Formula & Space group & System & Method & Remark & Result \\
\hline
diamond:Sb (Fd-3m host, 3.12% Sb occupancy of the C sites, 5.5×10²¹ dopants per cm³) & - & neutral dopants on a regular lattice, r2SCAN cell of the dopant-free crystal, SOC off & r2SCAN meta-GGA & not checked against measurements & calculated energy gap of the pure host crystal 4.331 eV \\
reaction Ni(CH2CHCH2)(Cp)* → Ni(Cp)* + CH2CHCH2* on Al/Ni-terminated NiAl(110) precovered with 22.4 Ni per nm² & - & surface cell area 0.94 nm² & optB88-vdW//rev-vdW-DF2 & the same calculation in rev-vdW-DF2 missed its lab check on clean surfaces' barriers; the surface itself rearranges; the layer rearranges into a higher form than its reference, and a lower one may exist; only an estimate, as no saddle converged & transition-state energy relative to the gas-phase reactant -3.06 eV \\
Ga1 N1 & - & N–Ge complex (N_i–Ge_Ga), M_tot = 1 μ_B at q = +1, M_tot = 0 μ_B at q = 0 & DD-r2SCAN & such values missed their lab check & relaxation energy in charge state +1, from the equilibrium geometry of charge state 0 0.86 eV; S (q = +1, from the q = 0 geometry) 21; effective phonon energy at charge +1, +1/0 configuration coordinate 37 meV; relaxation energy in charge state 0, from the equilibrium geometry of charge state +1 0.74 eV; S (q = 0, from the q = +1 geometry) 19; effective phonon energy at charge 0, +1/0 configuration coordinate 35 meV \\
reaction Ru(C2H5)Cp(CO)2* → Ru(cyclo[CCHCHCHCH])(C2H5)(CO)2* + H* on Ru(10-15) precovered with 1.8 (Cp) per nm² & - & surface cell area 1.69 nm² & r2SCAN+rVV10//rev-vdW-DF2 & the same calculation in rev-vdW-DF2 missed its lab check on clean surfaces' barriers & activation energy from the adsorbed reactant 0.06 eV; transition-state energy relative to the gas-phase reactant -3.49 eV \\
reaction MoO2(acac)2* → MoO2(CH3C(O)CC(CH3)O)(acac)* + H* on Mo(110) precovered with 1.7 acac per nm² & - & 1.75 nm² cell, acac: acetylacetonate & optB88-vdW//rev-vdW-DF2 & the same calculation in rev-vdW-DF2 missed its lab check on clean surfaces' barriers; the barrier may be too high, as the path starts above the reactants' lowest state; the layer rearranges into a higher form than its reference, and a lower one may exist; the search may have missed a lower arrangement of the layer & activation energy from the adsorbed reactant 1.13 eV; transition-state energy relative to the gas-phase reactant -4.43 eV; ΔEa,app (covered − clean), with gas-phase reference states 0.84 eV \\
densified amorphous SiO2 & - & reaction Si-O + NH3 → Si-NH2 + H-O of one molecule with one Si-O bond, at one 1.63 Å bond picked for a low product, with the attacked Si bonded to 4 O, and the leaving O to 2 Si at an angle of 138° to the bond & r2SCAN+rVV10 & this method missed its lab check on reaction energies; the glass is a bond-switching model; other bonds change too & ΔG_rxn (25 °C, each gas at 1 bar) 0.31 eV; ΔG_rxn (400 °C, each gas at 1 bar) 0.96 eV; ΔG_rxn (900 °C, each gas at 1 bar) 1.79 eV \\
oxidative attack of aqueous H2O2, together with NH3, on the Si–Ge bond of the SiGe model cluster SiH2(OH)-GeH3 & - & multi-step oxidation pathway, 3 extra explicit waters, 1 mol L⁻¹ pre-associated etchant & LC-ωPBE-D3(BJ)/SMD//B3LYP-D4 & this method missed its lab check; ωB97M-V's barriers for Ge and SiGe are far above those from measured etch rates & maximum Gibbs energy rise from the reactants or any minimum to a later transition state at 25 °C 65.4 kJ/mol; log10 of the Eyring rate constant per bond (s⁻¹) at 25 °C and 1 M preassociated etchant 1.3 \\
conversion of adsorbed CH2CHCH2O and adsorbed oxygen into adsorbed CH2CHCHO and adsorbed OH on Ni(111) & - & - & rev-vdW-DF2 & not checked against measurements & reaction energy with each species adsorbed separately -0.21 eV \\
gaseous SnHF2 & - & name: difluorohydridotin & binary-encounter-Bethe (BEB) theory on G0W0 levels//ωB97X-D3(BJ) & not checked against measurements & total ionisation cross section σ_ion for 100 eV electrons 6.24 Å²; total ionisation cross section σ_ion for 200 eV electrons 5.33 Å²; total ionisation cross section σ_ion for 500 eV electrons 3.34 Å²; total ionisation cross section σ_ion for 1000 eV electrons 2.08 Å² \\
Sc1 Si1 & Cmcm & vacancy–N complex (V_Sc–N_i) & PBEsol + defect scattering theory & not checked against measurements; probably only metastable against splitting into two defects; another form has nearly the same energy & orientationally averaged specific residual resistivity (dilute limit) 59.7 μΩ cm per at.% \\
HfO2 & Pca21 & Ta on Hf's site next to interstitial H, charge -3, C1 symmetry, local vibrational mode: the highest of 3 & r2SCAN meta-GGA & - & kinetic energy distribution (KED) fraction for the H atom in the defect 0.99 \\
a-InGaZnO (In:Ga:Zn = 3:2:1) & - & O atom (neighbours Ga at 1.88 Å (which has 3 O), Zn at 1.93 Å (4 O), Zn at 1.95 Å (4 O), In at 2.29 Å (6 O); 2.81 Å from the defect) at an O vacancy holding two H (charge 0; as two H on metals; the missing O was bonded to 1 In and 2 Ga; nearest metals Ga at 2.1 Å, In at 2.1 Å, Ga at 2.4 Å, Ga at 3.2 Å and In at 3.7 Å) & LAK on r2SCAN geometries & such values missed their lab check; a learned potential made the glass & C_Q(¹⁷O) -1.21 MHz; electric field gradient asymmetry parameter 0.36 \\
rhombohedral Bi2Te3 & R-3m & Ru interstitial, using elemental reference phases for the atomic chemical potentials & HSE06 hybrid DFT & a lower state may be missing; a hybrid suits this metal reservoir poorly; not checked against measurements & energy of defect formation with the Fermi level at the gap centre 1.10 eV; most stable charge state with the Fermi level at midgap 2 e; formation energy in the +2 charge state with the Fermi level at the valence band maximum 0.23 eV; formation energy in the +1 charge state with the Fermi level at the valence band maximum 0.83 eV; formation energy in the 0 charge state with the Fermi level at the valence band maximum 1.57 eV; formation energy in the -2 charge state with the Fermi level at the valence band maximum 3.18 eV \\
Si–N bond cleavage by aqueous OH⁻ in the silicon nitride cluster model Si(NH2)3-NH2 & - & with 4 extra explicit water molecules and 1 M etchant, via an associative route & ωB97M-V/C-PCM//B3LYP-D4 & this method missed its lab check; in ωB97M-V/SMD it lies below a neighboring minimum, so is no barrier from that side & G(TS2) − G(separated reactants) for H transfer at 25 °C 46.3 kJ/mol \\
nickel interstitial in amorphous Hf2Si2O5N2 & - & charge q = 0, average of all cells & r2SCAN meta-GGA & not checked against measurements; a learned potential made the glass & effective migration barrier over 10 Å, measured from the lowest site 2.04 eV \\
Al1 N1 & - & Y–Ti complex (Y_Al–Ti_Al), charge -1, spin 1, about Cs symmetry, nucleus: Al with 4 N at 1.84 to 1.90 Å, 3.15 Å from the atom with the most spin, mean of 2 alike & DD-PBE0 on HSE06 geometries & - & ²⁷Al quadrupolar coupling constant -3.81 MHz; Voronoi atomic spin population ρ 0.008 electrons \\
a Ge dangling bond (backed by three Si) near the interface of SiO2 on relaxed Si0.75Ge0.25(001) & - & 0.5 Å into the Si0.75Ge0.25 from interface 2, total charge 0, reaction: Ge• + H2O → Ge-OH + H & r2SCAN meta-GGA & one path at one site in one model; the released atom ends up bonded, not free; an end point may not be fully relaxed; not checked against measurements & barrier for the forward reaction 1.78 eV \\
CH3N(CH3)CHC(CH2)O* dissociation to CH3N(CH2)CHC(CH2)O* and H* on NiSi(010) with mixed Ni/Si termination (indexed with b < a < c) & - & - & rev-vdW-DF2 & - & C-H separation at the saddle point for the dissociating bond 2.00 Å; rigid-slab imaginary frequency at the first-order saddle point, given as a positive number 149 1/cm; net Bader charge of the adsorbate at the transition state -1.52 e; ZPE difference between transition state and initial state -0.17 eV \\
F1 Li1 & Fm-3m & mode I cleavage on (100), interlayer spacing 1.99 Å at the cut, mixed Li/F termination on both faces & PBEsol on rescaled r2SCAN geometries & not checked against measurements; may be a few % off, from the grid & ideal cleavage strength (rigid separation, estimated at the opening where the r2SCAN stress peaks) 7.30 GPa \\
aqueous equilibrium [Ce(H2O)9]⁴⁺ + SO4²⁻ ⇌ [Ce(SO4)(H2O)7]²⁺ + 2 H2O & - & ligand, in any protonation state: sulfate & ωB97M-V/SMD//B3LYP-D4 with no outer waters & this method missed its lab check; the method's mean absolute error on like measurements is 9.3 log units & log10 K_assoc at T = 25 °C 21.2; standard Gibbs free energy of reaction at 25 °C -121.2 kJ/mol \\
the reaction Ir(cod)(Cp)* → Ir(Cp)* + cod* on Ir(111) precovered with 7.4 O per nm² & - & 1.61 nm² cell, cod: 1,5-cyclooctadiene & harmonic transition-state theory on r2SCAN+rVV10//rev-vdW-DF2 & the same calculation in rev-vdW-DF2 missed its lab check on clean surfaces' barriers; DFT didn't follow the whole path; may be too fast, as any rise to the separated fragments isn't counted & log10 of the rate constant of the forward reaction in s⁻¹ at 200 °C -3.3; log10 of the rate constant of the forward reaction in s⁻¹ at 300 °C -0.3; log10 of the rate constant of the forward reaction in s⁻¹ at 400 °C 1.8 \\
carbon-doped oxide (SiCOH) with one CH3 for every three Si (amorphous Si30C10O55H30 model) & - & reaction Si-O + HBr → Si-Br + H-O of one molecule with one Si-O bond, attack on Si bonded to 3 O and 1 C, cleaving one 1.65 Å bond to O that bridges 2 Si at 122°, site chosen for low TS energy & r2SCAN+rVV10 & this method missed its lab check on reaction energies; the glass is a bond-switching model & ΔG_rxn (25 °C, each gas at 1 bar) 0.79 eV; ΔG_rxn (400 °C, each gas at 1 bar) 1.33 eV; ΔG_rxn (900 °C, each gas at 1 bar) 2.00 eV \\
a-InGaZnO (In:Ga:Zn = 2:1:3) & - & Zn atom (with a share of the trapped electrons; neighbours O at 2.01, 2.04 and 2.14 Å; nearest metal In at 2.67 Å; 4.14 Å from the defect) at an O vacancy holding one H (charge -1; as H on metal; the missing O was bonded to 3 In; nearest metals In at 2.1 Å, In at 2.6 Å, In at 2.6 Å, Ga at 2.6 Å and Ga at 3.1 Å) & LAK ΔSCF on r2SCAN geometries & not checked against measurements; a learned potential made the glass; the structure isn't a minimum in HSE06; it may ionize in a larger cell; metals trap two of the electrons, and in HSE06 such forms are almost never as stable as charge +1; without the cell's charged background, about 0.2 eV higher per unit of positive charge & Zn 2p core-level binding energy shift relative to the Zn average in the defect-free film -0.44 eV \\
Zr2Al2O7 (amorphous) & - & one Kr atom, at the saddle point of the hop through one cell's limiting aperture, centered 0.89 Å from the closest atom of the undeformed glass, nearest contact Kr–O 2.59 Å & r2SCAN+rVV10 & a learned potential made the glass; bonds of the glass change; the gas only turns or shifts at the saddle; a lower path may be missing & net charge on the Kr atom by Bader partitioning 0.02 e; max. glass-atom displacement 1.79 Å; energy cost of deforming the glass 4.55 eV; host distortion energy retained after the gas is removed 1.14 eV \\